DFT results

- bixbyite In2O3, N interstitial (N_i), defect charge 0, electron spin 1/2, point symmetry ~C1: HSE06 spin population summed over all In atoms 0.03 electrons, spin population summed over all N atoms 0.55 electrons, spin population summed over all O atoms 0.42 electrons